DFT results

With DFT (r2SCAN), we obtain for rhombohedral Bi6MoO12 (R-3, No. 148) a conduction-band density-of-states effective mass of 2.5 m_0, a conduction-band effective DOS at 300 K of 9.9e+19 cm^-3, an energy of the next conduction band above the lowest one of 0.14 eV, a hole mass of 1.2 m_0, a valence band DOS mass of 2.3 m_0 and a VB effective density of states at 300 K of 8.8e+19 cm^-3.